Simulation summary

Task: estimate the MACE-MPA-0 (machine-learned potential) result for rhombohedral PbIn2ZrO6 (R32, no. 155).
Answer: volume 14.0 Å3/atom